Simulation summary

formula, space group, method, remark, result, observed
Li7ONTe, Imma, HSE, -, calculated smallest direct gap 3.63 eV; calculated Eg (with SOC) 3.38 eV, -
MoMn2Br7, P2/c, r²SCAN+U+rVV10, -, calculated smallest direct gap 3.13 eV, -
Ta3Cl7, Cmce, HSE, -, calculated smallest direct gap 1.83 eV, -
AuFeF4, C2/m, PBE+U, -, calculated smallest direct gap 1.14 eV, -
Fe3CuS5, P1, r²SCAN, -, calculated smallest direct gap 0.77 eV, -
UK2O4, I4/mmm, HSE, -, calculated smallest direct gap 4.09 eV, -
Tm2O3, R-3c, HSE, 4f levels left out, calculated smallest direct gap 6.31 eV, Tm2O3 (Ia-3): band gap = 5.4 eV
CdK2SiS4, C222, HSEsol, -, calculated smallest direct gap 3.73 eV; density 3.08 g/cm3; energy relative to the most stable decomposition products 51 meV/atom, -